First-principles data

With DD-PBE0 on HSE06 geometries, we obtain for N on O's site next to a vacancy of Mg in MgO (space group Fm-3m) (charge 0, spin 1/2, about Cs symmetry, nucleus: O with 6 Mg at 1.96 to 2.16 Å, 3.24 Å from the atom with the most spin) (remark: this charge is never the stable one) a Fermi contact hyperfine coupling a_iso of ¹⁷O of -3.72 MHz, an axial component of the ¹⁷O hyperfine tensor, (A∥ − A_iso)/2 of -2.02 MHz, a ¹⁷O quadrupolar coupling constant C_Q of -0.50 MHz and a N↑ − N↓ in the atom's Voronoi cell of 0.011 electrons.
With HSE06 ΔSCF on r²SCAN geometries, we obtain for the (Cl_O + Sr_Zr) complex in monoclinic ZrO2 (charge +3, on the O site with 3 Zr at 2.05 to 2.16 Å, atom: Cl with 4 O at 1.71 to 2.11 Å, 3 Zr at 2.55 to 3.11 Å and 1 Sr at 3.09 Å, part of the defect) (remark: such values missed their lab check, which had only other elements) a Cl 2p core-level binding energy shift relative to substitutional Cl on the O site in charge state +1 of 4.65 eV.
Calculations on an O atom (bonded to 1 Ti at 1.84 Å and 1 Ta at 1.92 Å with an angle of 153°; 3.5 Å from the defect's centre; 2.0 Å into the amorphous Ta2O5 from the electrode's outer plane) at interstitial H (2.4 Å into the amorphous Ta2O5 from the electrode's outer plane) in a stack of TiN(001)/a-Ta2O5/TiN(001) stack with 5.2 extra O atoms per nm² with r²SCAN ΔSCF (remark: atoms' shifts narrowly missed their lab check; one small model of the interface; the shift's zero is unsure by a few tenths of an eV) yield an O 1s core-level shift (CLS) referenced to the average binding energy 3 to 5.5 Å from the metal in amorphous Ta2O5 with the defect absent of -0.38 eV.
Calculations on a Si atom (in C8H21N2Si; bonded to H and 2 N, and to 4 Mo of the surface) of reacted SiH2(NHtBu)2 (split into C8H21N2Si (on Mo) and H (on Mo)) on bare Mo(110) (coverage 0.65 per nm²) with r²SCAN ΔSCF on r²SCAN+rVV10 geometries (remark: its lab check passed, but had no case like this; other products may be lower) yield a Si 2p3/2 core-level binding energy relative to E_F (calibrated against one experimental peak) of 100.20 eV.
Calculations on the (B_C + O_C) complex in cubic diamond (C) (charge 0, spin 1/2, about Cs symmetry, nucleus: B with 3 C at 1.56 to 1.58 Å and 1 O at 1.58 Å, part of the defect, 2.81 Å from the atom with the most spin) with r²SCAN on HSE06 geometries (remark: in a test radical the isotropic part was over 25% off the all-electron value) yield an isotropic component of the boron-11 hyperfine interaction of 0.49 MHz and a ¹¹B anisotropic hyperfine constant b (A∥ = a + 2b) of 1.18 MHz.
Calculations on Y atom occupying the B lattice site of a freestanding h-BN single layer with r²SCAN+rVV10 yield a ground-state charge for electron chemical potential at midgap of 0.00 e.
Calculations on Rh(CH2CHCH2)3* → Rh(CH2CHCH2)2(CH2CHCH)* + H* on Rh(111) already carrying 7.6 × 10¹⁴ CO/cm² (periodic surface cell of 1.57 square nanometres) with harmonic transition-state theory on r²SCAN+rVV10//rev-vdW-DF2 (remark: the same calculation in rev-vdW-DF2 missed its lab check on clean surfaces' barriers; any barrier to entering the layer is left out; the slab's lower magnetic state isn't used; may be too fast, as any rise to the separated fragments isn't counted) yield a log10 of the reactive sticking probability at 300 °C, assuming no blocking by the layer of 0.0.
With harmonic transition-state theory on optB88-vdW//rev-vdW-DF2, we obtain for the reaction Ru(dmpd)2* → Ru(CH3C(CH)CHC(CH2)CH3)(dmpd)* + H* on Ru(10-15) precovered with 11.8 H per nm² (1.69 nm² cell, dmpd: 2,4-dimethylpentadienyl) (remark: the same calculation in rev-vdW-DF2 missed its lab check on clean surfaces' barriers; may be too fast, as any rise to the separated fragments isn't counted) a log10 of the reactive sticking probability at 300 °C, assuming no blocking by the layer of 0.0.
With r²SCAN with semicore states, we obtain for an In atom (bonded to 5 O at 2.10 to 2.18 Å) in indium gallium oxide (amorphous, 1 In per 2 Ga) (defect-free, melt-quenched sample 4) (remark: such values missed their lab check, which had only other elements; a learned potential made the glass) a nuclear quadrupole interaction constant C_Q(¹¹⁵In) of 277 MHz.
With HISS, we obtain for an O vacancy with added 2 F near the interface of SiO2 on Si(001) (model 3) (0.3 Å into the Si from interface 1) (remark: one site in one model; shallow levels aren't counted; includes a wider rearrangement of the stack) a single stable charge state over the full range of E_F in the Si gap of 0.00 e.
Calculations on the etch step (*Si)3Si(OH) + HF(g) + HF(g) → (*Si)2SiF(OH) + *SiH + HF(g) (HF breaking the Si-Si back bond, with a second HF as the proton's relay) on silicon (111) with a full monolayer of OH, one on each top-layer atom (lateral cell size: 1.15 nm²) with r²SCAN+rVV10 (remark: its k-points omit Γ, so the gap may be too wide) yield a slab HOMO energy vs. vacuum before the reaction step of -4.56 eV, an E_LUMO − E_vac of the slab before reaction of -3.26 eV, a slab HOMO energy vs. vacuum after reaction, with any gas-phase product removed of -4.92 eV and a vacuum-referenced energy of the slab's lowest unoccupied state after reaction and desorption of any volatile product of -3.53 eV.
Calculations on the (Al_Ga + Mn_Ga) complex in GaN (charge 0, spin 2, about Cs symmetry, nucleus: Al with 4 N at 1.87 to 1.90 Å, part of the defect, 3.2 Å from the atom with the most spin) with DD-PBE0 on HSE06 geometries yield a ²⁷Al nuclear quadrupole coupling constant (NQCC) of 0.53 MHz and a N↑ − N↓ in the atom's Voronoi cell of 0.008 electrons.
Calculations on Sb_In in InP (total spin moment of 1 μB in the +1 charge state and 0 μB in the 0 charge state) with DFT-r2SCAN (remark: such barriers missed their lab check, and real ones can be far lower) yield a classical electron capture barrier at charge +1 from the configuration coordinate diagram of 0.00 eV, an electron capture barrier from Marcus theory (initial charge state +1) of 0.00 eV, a classical hole capture barrier at charge 0 from the configuration coordinate diagram of 0.87 eV and a Marcus activation energy for hole capture by the defect in charge state 0 of 0.76 eV.
Calculations on a 3-layer stack of α-In2Se3-type Ga2Se3 (fourfold side down) in AbBcA BaAcB AbBcA stacking (atomic planes listed from the bottom, A/B/C for anions and a/b/c for cations) with rev-vdW-DF2 with spin-orbit coupling (remark: not checked against measurements; rough, as the gap is nearly or fully closed) yield a mean electrostatic potential at the atomic positions in layer 2 referenced to that in layer 1 (bottom layer counted first) of -548.9 mV and a mean electrostatic potential at the atomic positions in layer 3 referenced to that in layer 2 (bottom layer counted first) of -491.0 mV.
With r²SCAN ΔSCF on r²SCAN+rVV10 geometries, we obtain for a C atom (bonded to 3 H and O; one of 4 alike) of intact adsorbed Hf(OMe)4 on TiN(111), with a full layer of NH in the places of the next N (coverage 1.08 per nm²) (remark: its lab check passed, but had no case like this; an idealized termination; the hole is probably overscreened in this small cell) a C 1s core-level binding energy relative to E_F (calibrated against one experimental peak) of 286.28 eV.
With rev-vdW-DF2, we obtain for Zr in place of one Nb atom 3.3 Å below the Si-terminated NbSi2(10-12) surface (remark: this method missed its lab check on pure metals) an E_f(Zr_Nb) with respect to solid Zr and Nb of 0.01 eV and an E_segr from a like site at 4.1 Å depth to this site (negative if exothermic) of -0.12 eV.
Calculations on Er on Li's site in ferroelectric LiNbO3 (space group R3c) with r²SCAN with HSE06 band edges + a polaron self-interaction correction yield a zero-phonon line energy E_ZPL for capture of a hole by the defect with charge +1 of 4.41 eV, a lattice reorganization energy λ (h⁺ capture, initial q = +1) of 0.67 eV, an average vibrational quantum for hole capture by a center of charge +1 of 87 meV, a lower bound to the Huang-Rhys S factor for hole capture at a centre in charge state +1 of 7.7, a classical barrier ΔE_b for non-radiative hole capture in the +1 charge state of 5.22 eV and a PL band width W(300 K) for hole capture by the +1 state of 0.59 eV.
With RPBE on r²SCAN+rVV10 geometries, we obtain for lone cesium adatom on suspended monolayer 1H-WSe2 with one oxygen dopant replacing an Se atom of the upper face (remark: the same calculation in r2SCAN+rVV10 missed its lab check) an E_b at the lowest-energy site, relative to the free atom (positive = bound) of 1.04 eV, a transition-state energy relative to the isolated atom, for passage through the sheet of 10.06 eV, a relative energy of the deepest site (zero: adatom on pristine sheet) of -0.42 eV and an energy relative to an adatom on the pristine sheet at the transition state for passing through of 10.68 eV.
With HSE06 on r²SCAN geometries, we obtain for an O atom (bonded to 3 Ga; 3.27 Å from the defect) at an O vacancy holding one H (charge -1; as H on metal; the missing O was bonded to 3 Ga; nearest metals Ga at 1.9 Å, Ga at 2.0 Å, Ga at 2.5 Å, Ga at 2.9 Å and Zn at 3.0 Å) in gallium zinc oxide (amorphous, 5 Ga per 1 Zn) (remark: such values missed their lab check; a learned potential made the glass; metals trap two of the electrons; includes a lasting rearrangement of the glass; the sign means little, as η is near 1) an electric quadrupole coupling constant C_Q of the O-17 nucleus of 3.92 MHz.
With binary-encounter-Bethe (BEB) theory on G0W0 levels//ωB97X-D3(BJ), we obtain for gaseous MoH(CO)2 (name: dicarbonylhydridomolybdenum) (remark: not checked against measurements) a peak electron-impact total ionization cross section (TICS) of 13.6 Å² and a position of the maximum in the electron ionisation cross-section of 76 eV.
Calculations on a free-standing (-111) slab of monoclinic (P21/c) ZrO2 with 6 cation layers (2×1, no adsorbates, 2 La_Zr + 1 V_O / 89 Å², dopants mid-film) with one-shot HSE06 on r²SCAN+rVV10 orbitals and geometries (remark: not checked against measurements; the k-mesh can miss a band edge) yield an ionisation potential referenced to the higher of the two faces' vacuum levels of 7.61 eV, an ionization potential (IP) at the face with the lower vacuum level of 7.29 eV, an electron affinity of the surface with the higher vacuum level of 2.64 eV, a χ (surface with lower E_vac) of 2.32 eV and a theoretical band gap E_g (counting any surface states) of 4.96 eV.
Calculations on a freestanding 2.2-nm-thick (110)-oriented thin film of Al3Os2 (space group I4/mmm) (thickness of 10 atomic planes) with RPBE on rescaled r²SCAN geometries yield a g(E_F), electronic density of states per atom at the Fermi level of 0.566 states/(eV atom).
With RPBE//rev-vdW-DF2, we obtain for SiCl2OC(CH3)(CHC(CH3)(O)) adsorbed on Sc/Si-terminated ScSi(010) (axes c < a < b) (remark: the same calculation in rev-vdW-DF2 missed its lab check) a formation energy referenced to gas-phase CH4, H2O, SiH4, HCl and H2 of 2.48 eV.
With DD-r²SCAN, we obtain for the (N_O + N_O) complex in cubic Sc2O3 (most stable geometry for each charge state) (remark: not checked against measurements) a transition level ε(+2/+3) measured from the VBM of 2.08 eV, a ∂(ε(+3/+2) − E_VBM)/∂P of -32 meV/GPa and a linear pressure coefficient of E_CBM − ε(+3/+2) of 40 meV/GPa.
With HSE06 ΔSCF on r²SCAN+rVV10 geometries, we obtain for a P atom (in ClP; bonded to Cl, and to 2 O of the surface) of the adsorbed product of the step O-H* + O-PCl2* → (O)2PCl* + HCl (earlier: PCl3 binds at O-H and loses Cl as HCl) on amorphous SiO2 with 4.1 OH groups/nm² (at a coverage of 0.69/nm²) (remark: not checked against measurements; one small patch, and a learned potential made the glass; the surface is metastable, as it has a lower form; the product may have lower forms) a P 2p3/2 binding energy shift relative to P bonded to 3 Cl in gas-phase PCl3 of -0.52 eV.
With DD-PBE0 on HSE06 geometries, we obtain for the (La_Al + Y_Al) complex in α-Al2O3 (charge +1, spin 1/2, about C1 symmetry, nucleus: Y with 10 O at 2.02 to 3.06 Å, part of the defect, 2.51 Å from the atom with the most spin) (remark: the isotropic part lacks core polarization) an A_iso(⁸⁹Y) of 8.53 MHz and a ⁸⁹Y dipolar hyperfine coupling constant T (A∥ = A_iso + 2T) of -0.27 MHz.
Calculations on a Zn atom (bonded to 4 O; 2.93 Å from the defect) at an O vacancy (charge +2; the missing O was bonded to 2 In and 2 Zn; nearest metals Zn at 2.3 Å, Zn at 2.4 Å, In at 2.5 Å, In at 2.6 Å and Zn at 2.9 Å) in indium zinc oxide (amorphous, 1 In per 3 Zn) with DFT-r2SCAN (remark: such values missed their lab check; a learned potential made the glass; the sign means little, as η is near 1) yield a ⁶⁷Zn quadrupole coupling constant (C_Q) of -19.5 MHz and a quadrupole asymmetry parameter η of 0.94.
With DFT-r2SCAN, we obtain for As migration by the interstitial mechanism in zinc-blende ZnS (space group F-43m) (path: the lowest for long-range travel, charge -1) (remark: not checked against measurements) a diffusion barrier of 0.58 eV.
With DD-RSH-CAM, we obtain for K_In in ordered In0.25Al0.75As (space group P-43m) (chemically ordered alloy) a zero-phonon energy for electron capture at a centre of charge -1 of 1.01 eV, a Franck-Condon shift d_FC for capture of an electron by a center of charge -1 of 0.18 eV, a mean phonon energy E_ph for capture of an electron by the -1 charge state of 35 meV, a lower limit on the Huang–Rhys factor for electron capture by a center of charge -1 of 5.1, a classical barrier height E_b for radiationless electron capture at defect charge -1 of 1.00 eV and a peak emission energy E_em for electron capture at charge -1 (if radiative) of 0.84 eV.
Calculations on Fe_Hf in hafnon (HfSiO4) (charge +1, spin 7/2, about C1 symmetry, nucleus: O with 1 Si at 1.61 Å and 1 Hf at 2.20 Å, 2.43 Å from the atom with the most spin) with PBEsol on HSE06 geometries (remark: not a gapped ground state in this method) yield a Fermi contact hyperfine coupling a_iso of ¹⁷O of -9.10 MHz, an axial component of the ¹⁷O hyperfine tensor, (A∥ − A_iso)/2 of -6.73 MHz, a ¹⁷O quadrupolar coupling constant C_Q of 4.08 MHz and a N↑ − N↓ in the atom's Voronoi cell of 0.389 electrons.
With DFT-HSE06, we obtain for Ir on Zn's site in wurtzite ZnO (space group P63mc) (charge +2, spin 1/2, about Cs symmetry) (remark: sensitive to the k-mesh) a combined contribution of all iridium atoms to the net spin magnetisation of 0.64 electrons, a combined contribution of all oxygen atoms to the net spin magnetisation of 0.33 electrons and a combined contribution of all zinc atoms to the net spin magnetisation of 0.03 electrons.
With HISS, we obtain for Ru_In in bixbyite In2O3 (at the In site with 6 O neighbors (average distance 2.18 Å), spin moment 2 μB in the +1 charge state and 1 μB in the 0 charge state) (remark: the carrier changes its orbital on the way; a real capture probably passes through an excited state; such barriers missed their lab check, and real ones can be far lower) a classical electron capture barrier at charge +1 from the configuration coordinate diagram of 0.00 eV and an electron capture barrier from Marcus theory (initial charge state +1) of 0.00 eV.